Calculations on the (100) surface of ZrPt2Si2 (P4/nmm) (7.8 Å film) with DFT-PBEsol yield a workfunction of 4.57 eV.